Calculations on the CO⁺ + Fe(C2H4)(CO)3 + 2e⁻ fragmentation channel of gas-phase Fe(C2H4)(CO)4 under electron impact with ωB97M-V//ωB97X-D3(BJ) (remark: not checked against measurements; the double hybrid and the other functionals disagree; a ground state's spin is unsure) yield a thermochemical threshold energy at 0 K of 15.47 eV.
With PBE0-D3(BJ)//ωB97X-D3(BJ), we obtain for the gas-phase dissociative electron attachment e⁻ + HfCp(NH2)3 → HfCp(NH2)2 + NH2⁻ (remark: not checked against measurements) a thermochemical threshold energy at 0 K of 3.69 eV.
Calculations on the gas-phase ion-pair formation e⁻ + InEt3 → InEt2⁺ + C2H5⁻ + e⁻ with ωB97M-V//ωB97X-D3(BJ) (remark: not checked against measurements) yield a thermochemical threshold energy at 0 K of 8.39 eV.
Calculations on the gas-phase dissociative ionization e⁻ + HfF4(C2H4) → HfF4 + C2H4⁺ + 2 e⁻ with PBE0-D3(BJ)//ωB97X-D3(BJ) (remark: not checked against measurements) yield a thermochemical threshold energy at 0 K of 10.53 eV.
With PBE0-D3(BJ)//ωB97X-D3(BJ), we obtain for the gas-phase dissociative electron attachment e⁻ + HfMeF2 → HfMeF + F⁻ (remark: not checked against measurements; the spin-orbit correction may lower a closed shell slightly too much) a thermochemical threshold energy at 0 K of 3.64 eV.
Calculations on WF2⁻ formation by electron attachment to gas-phase WF3 with loss of a neutral fluorine atom with ωB97M-V//ωB97X-D3(BJ) (remark: not checked against measurements; a ground state's spin is unsure) yield a thermochemical threshold energy at 0 K of 4.16 eV.
With PBE0-D3(BJ)//ωB97X-D3(BJ), we obtain for the gas-phase dissociative electron attachment e⁻ + ZnMe(OiPr) → ZnMe + OiPr⁻ (remark: not checked against measurements) a thermochemical threshold energy at 0 K of 1.99 eV.
Calculations on TeBr3⁻ formation by electron attachment to gas-phase TeBr4 with loss of a neutral bromine atom with PBE0-D3(BJ)//ωB97X-D3(BJ) (remark: not checked against measurements) yield a thermochemical threshold energy at 0 K of -1.82 eV.
With PBE0-D3(BJ)//ωB97X-D3(BJ), we obtain for the gas-phase dissociative ionization e⁻ + ZnCl(OMe) → Zn(OMe) + Cl⁺ + 2 e⁻ (remark: not checked against measurements) a thermochemical threshold energy at 0 K of 17.36 eV.
Calculations on the gas-phase electron-impact dissociative ionization e + GaH(OH) → Ga(OH)⁺ + H + 2e with r²SCAN-D4//ωB97X-D3(BJ) (remark: not checked against measurements) yield a thermochemical threshold energy at 0 K of 10.70 eV.
With B2GP-PLYP-D3(BJ)//ωB97X-D3(BJ), we obtain for the electron-attachment-induced cleavage of vapor-phase BiOCl into neutral BiCl and the atomic oxygen anion (remark: not checked against measurements) a thermochemical threshold energy at 0 K of 2.16 eV.
Calculations on the gas-phase dissociative electron attachment e⁻ + GaMe3(SMe2) → GaMe2(SMe2)⁻ (as loosely held pieces) + CH3 with r²SCAN-D4//ωB97X-D3(BJ) (remark: not checked against measurements) yield a thermochemical threshold energy at 0 K of 2.42 eV.
With PBE0-D3(BJ)//ωB97X-D3(BJ), we obtain for the gas-phase dissociative electron attachment e⁻ + InMe2(tBu) → InMe(tBu)⁻ + CH3 (remark: not checked against measurements) a thermochemical threshold energy at 0 K of 1.26 eV.
Calculations on the gas-phase dissociative ionization e⁻ + WCp2H → WCp2⁺ + H + 2 e⁻ with ωB97M-V//ωB97X-D3(BJ) (remark: not checked against measurements) yield a thermochemical threshold energy at 0 K of 8.72 eV.
With B2GP-PLYP-D3(BJ)//ωB97X-D3(BJ), we obtain for the gas-phase ion-pair formation e⁻ + GaH(OMe) → Ga(OMe)⁺ + H⁻ + e⁻ (remark: not checked against measurements) a thermochemical threshold energy at 0 K of 9.54 eV.
With PBE0-D3(BJ)//ωB97X-D3(BJ), we obtain for dissociative ionization of gaseous MoHF2 into MoF2 + H⁺ + 2 e⁻ by electron impact (remark: not checked against measurements) a thermochemical threshold energy at 0 K of 16.23 eV.